AuGaGeO$_5$ in Pmma by DFT-r2SCAN -> enthalpy of formation -1.33 eV atom⁻¹
vanadium nickel phosphide VNi$_3$P$_3$ in Pbca by r²SCAN+rVV10 -> enthalpy of formation -0.59 eV atom⁻¹
Cr2TiNb16VO14 in P4/mmm by DFT-PBEsol -> enthalpy of formation -1.73 eV atom⁻¹
manganese scandium thorium oxide MnScThO$_5$ in P$\bar{1}$ by r²SCAN+U -> enthalpy of formation -3.40 eV atom⁻¹